Relaxed structures from a DFT study of Mo on Si's site in SiC (F-43m); 3C polytype

They can include metastable forms, forms that only their symmetry keeps from distorting, and reference structures, such as a clean host or a free molecule. Many lattices were held, and may come from another functional. Learned potentials proposed many of the starting structures, and made any amorphous part.

A supercell with the defect (108 C, 1 Mo and 107 Si atoms, charge +1, net moment 1 μB), relaxed in HSE06:
216
Lattice="0 13.0701 0 -13.0701 0 0 0 0 13.0701" pbc="T T T"
Si -8.705 0 0
Si -4.365 0 0
Si -6.535 2.181 0
Si -2.217 2.213 0.017
Si -4.368 4.367 0.002
Si 0 4.363 0
Si -10.89 6.535 0
Si -6.535 6.535 0
Si -2.18 6.535 0
Si -8.702 8.703 0.002
Si 0 8.707 0
Si -10.854 10.857 0.017
Si -6.535 10.889 0
C -11.904 1.136 1.136
C -7.623 1.09 1.09
C -3.279 1.094 1.095
C -9.786 3.281 1.091
C -5.45 3.271 1.091
C -1.09 3.27 1.091
C -11.98 5.445 1.089
C -7.622 5.45 1.091
C -3.269 5.447 1.09
C -9.801 7.623 1.09
C -5.449 7.62 1.091
C -1.09 7.624 1.089
C -11.981 9.799 1.091
C -7.621 9.799 1.091
C -3.284 9.789 1.091
C -1.166 11.937 1.132
C -9.792 11.976 1.094
C -5.447 11.98 1.09
Si -6.535 0 2.181
Si -2.215 0.016 2.212
Si -8.704 2.182 2.181
Si -4.368 2.186 2.186
Si -0.012 2.202 2.202
Si -10.887 4.363 2.179
Si -6.536 4.361 2.181
Si -2.183 4.364 2.185
Si -8.711 6.535 2.181
Si -4.359 6.535 2.181
Si 0 6.535 2.18
Si -10.887 8.706 2.185
Si -6.534 8.71 2.181
Si -2.183 8.707 2.179
Si -13.058 10.869 2.201
Si -8.702 10.884 2.186
Si -4.365 10.889 2.181
Si -10.854 13.054 2.213
C -9.786 1.091 3.281
C -5.45 1.09 3.271
C -1.09 1.091 3.271
C -11.976 3.273 3.273
C -7.623 3.27 3.27
C -3.269 3.269 3.269
C -9.802 5.447 3.269
C -5.446 5.447 3.269
C -1.089 5.447 3.269
C -11.981 7.623 3.269
C -7.624 7.623 3.269
C -3.268 7.623 3.269
C -9.801 9.801 3.269
C -5.447 9.8 3.27
C -1.094 9.798 3.272
C -11.981 11.979 3.27
C -7.62 11.979 3.271
C -3.283 11.979 3.28
Si -4.367 0.002 4.366
Si 0 0 4.363
Si -10.887 2.179 4.363
Si -6.536 2.181 4.361
Si -2.183 2.184 4.364
Si -8.712 4.359 4.359
Si -4.359 4.36 4.36
Si -0.001 4.362 4.362
Si -10.89 6.535 4.359
Si -6.535 6.535 4.359
Si -2.18 6.535 4.359
Si -13.069 8.708 4.362
Si -8.711 8.711 4.359
Si -4.358 8.711 4.359
Si -10.887 10.886 4.364
Si -6.534 10.889 4.361
Si -2.183 10.891 4.363
Si -8.702 13.068 4.367
C -11.98 1.089 5.446
C -3.269 1.089 5.447
C -9.802 3.269 5.447
C -5.446 3.269 5.447
C -1.089 3.269 5.447
C -11.98 5.447 5.447
C -7.624 5.446 5.447
C -3.268 5.446 5.447
C -9.803 7.623 5.447
C -5.446 7.623 5.447
C -1.09 7.623 5.447
C -11.981 9.801 5.447
C -7.624 9.801 5.447
C -3.268 9.801 5.447
C -9.801 11.98 5.447
C -5.449 11.98 5.45
C -1.09 11.981 5.446
C -7.622 1.091 5.45
Si -10.89 0 6.535
Si -6.535 0 6.535
Si -2.18 0 6.535
Si -8.711 2.181 6.535
Si -4.359 2.181 6.535
Si 0 2.18 6.535
Si -10.89 4.359 6.535
Si -6.535 4.359 6.535
Si -2.18 4.359 6.535
Si -8.713 6.535 6.535
Si -4.357 6.535 6.535
Si 0 6.535 6.535
Si -10.89 8.711 6.535
Si -6.535 8.712 6.535
Si -2.18 8.711 6.535
Si -8.711 10.889 6.535
Si -4.359 10.889 6.535
Si 0 10.89 6.535
C -9.801 1.089 7.623
C -5.449 1.091 7.62
C -1.09 1.089 7.625
C -11.981 3.269 7.623
C -7.624 3.269 7.623
C -3.268 3.269 7.623
C -9.803 5.446 7.624
C -5.446 5.446 7.624
C -1.09 5.447 7.623
C -11.98 7.623 7.623
C -7.624 7.623 7.624
C -3.268 7.623 7.624
C -9.802 9.801 7.623
C -5.446 9.801 7.623
C -1.089 9.801 7.623
C -11.98 11.981 7.624
C -7.622 11.98 7.62
C -3.269 11.98 7.623
Si -8.702 0.002 8.703
Si 0 0 8.707
Si -10.886 2.184 8.706
Si -6.534 2.181 8.71
Si -2.183 2.179 8.707
Si -13.069 4.362 8.708
Si -8.711 4.36 8.71
Si -4.358 4.359 8.711
Si -10.89 6.535 8.711
Si -6.535 6.535 8.711
Si -2.18 6.535 8.711
Si -8.712 8.711 8.711
Si -4.359 8.711 8.71
Si -0.001 8.708 8.708
Si -10.887 10.891 8.707
Si -6.536 10.889 8.71
Si -2.183 10.886 8.706
Si -4.368 13.068 8.703
C -11.98 1.091 9.8
C -7.621 1.091 9.799
C -3.284 1.091 9.789
C -9.801 3.269 9.801
C -5.447 3.27 9.8
C -1.094 3.272 9.798
C -11.981 5.447 9.801
C -7.624 5.447 9.801
C -3.268 5.447 9.801
C -9.802 7.623 9.801
C -5.446 7.623 9.801
C -1.089 7.623 9.801
C -11.976 9.797 9.797
C -7.623 9.8 9.8
C -3.269 9.801 9.801
C -9.786 11.979 9.789
C -5.45 11.979 9.799
C -1.09 11.979 9.8
Si -10.854 0.015 10.857
Si -6.535 0 10.889
Si -13.058 2.201 10.868
Si -8.702 2.186 10.884
Si -4.366 2.182 10.889
Si -10.886 4.364 10.886
Si -6.534 4.361 10.889
Si -2.183 4.363 10.891
Si -8.711 6.535 10.889
Si -4.359 6.535 10.889
Si 0 6.535 10.89
Si -10.887 8.707 10.891
Si -6.536 8.71 10.889
Si -2.183 8.706 10.886
Si -8.704 10.889 10.889
Si -4.368 10.884 10.884
Si -0.012 10.868 10.868
Si -2.216 13.053 10.857
C -1.169 1.134 11.937
C -11.904 11.933 11.935
C -9.792 1.094 11.976
C -5.447 1.09 11.98
C -11.98 3.27 11.979
C -7.621 3.271 11.98
C -3.284 3.281 11.979
C -9.801 5.447 11.98
C -5.449 5.45 11.98
C -1.09 5.445 11.981
C -11.98 7.624 11.981
C -7.621 7.62 11.98
C -3.269 7.623 11.981
C -9.786 9.789 11.979
C -5.45 9.799 11.98
C -1.09 9.799 11.979
C -7.623 11.98 11.98
C -3.279 11.975 11.976
Mo -13.068 0.002 13.069
Si -10.853 2.214 13.054
Si -8.702 4.367 13.068
Si -4.367 8.703 13.068
Si -2.215 10.857 13.054
